DFT results

Within r²SCAN+rVV10 with dielectric-dependent hybrid r²SCAN band edges, a CuGaTe2(110) (I-42d)/CdS(110) (F-43m) stack (remark: this method missed its lab check) is found to have a conduction-band edge of CuGaTe2 above that of CdS of 0.53 eV.

Within r²SCAN+rVV10, Pm-3m ZrIr3(110) on Fd-3m La2Zr2O7(110) (remark: this method failed a lab check: work of separation) is found to have an interface separation energy of 1.50 J/m2.

a-HfSiO4 with a crystalline HfMoC2 metal gate, interfacial oxygen 7 nm⁻² was studied in r2SCAN (remark: a learned potential made the glass; this method failed its lab check), where its metal gate effective work function equals 4.387 eV.

Within r²SCAN+rVV10, CuZn(110) on MoC(10−10) (tungsten carbide structure) is found to have a work of interfacial separation per unit area of 3.15 J/m2, an effective work of adhesion min(W_sep, 2γ_metal) of 3.15 J/m2, an equilibrium contact angle of 18 degrees and a vertical distance across the interface of 1.73 Å.

FeZn on amorphous Al2O3 was studied in r2SCAN (remark: a learned potential made the glass), where its vacuum work function of the separated metal slab equals 4.057 eV and its rigid work of separation equals 0.800 J/m2.

Ta(110) (Im-3m) with a GeO2(10-10) (P3_121) overlayer was studied in r²SCAN+rVV10 (remark: an idealized interface; this method failed its lab check), where its inverse interface capacitance with both electronic and lattice screening equals -1.8 m²/F and its ΔEOT in the static (relaxed-ion) limit equals -0.6 Å.

Within r²SCAN+rVV10, the PbI2/Mo0.75W0.25S2 vdW heterojunction is found to have an interlayer binding energy of 11.81 meV/Å^2, a d_interlayer of 3.59 Å and a dipole-induced potential step at the interface of -0.073 eV.

Within r²SCAN with HSE06 band edges, crystalline Hf on amorphous HfO2 (remark: a learned potential made the glass; doubtful) is found to have a Schottky barrier to the valence band of 4.272 eV.